First-principles data

We ran r2SCAN on r2SCAN+rVV10 geometries on a surface Ru atom (bonded to 9 Ru, and to I of the adsorbate; level with the adsorbate-free surface's top heavy atom; one of 3 alike) beside reacted HI (split into I (on Ru) and H (on Ru)) on bare Ru(0001) surface (at a coverage of 0.99/nm²) (remark: other products may be lower) and found that its Bader charge of Ru (ground state) is -0.01 e and its Bader charge of Ru (with the core hole, counting its charge) is -0.29 e.
When a surface Ru atom (bonded to 6 Al and 4 Ru, and to F and Ta of the adsorbate; 0.1 Å above the adsorbate-free surface's top heavy atom; one of 2 alike) beside intact adsorbed TaF5 on clean RuAl(110) (at a coverage of 1.00/nm²) is calculated with r2SCAN on r2SCAN+rVV10 geometries, the Bader charge of Ru (ground state) is -1.64 e and the Bader charge of Ru (with the core hole, counting its charge) is -1.48 e.